Compound  Symmetry  Functional  Remark  Result
SrZn2Ge2  C2/m  vdW-DF-cx  doubtful  Drude ħω_p (rms average over x, y and z) 2.068 eV
SnHf3C  Pm-3m  GGA-PBEsol  -  Drude ħω_p (rms average over x, y and z) 3.574 eV; orientation-averaged ρλ product 13.92 10⁻¹⁶ Ω m²; ν (Hill average) 0.415; polycrystalline longitudinal sound velocity 3.910 km s⁻¹; shear sound speed (polycrystalline) 1.488 km s⁻¹; Debye temperature Θ_D from the average sound velocity 192.2 K